CdCr2Te4 (space group Fd-3m) was studied in r2SCAN (remark: without spin-orbit coupling), where its theoretical band gap equals 0.16 eV.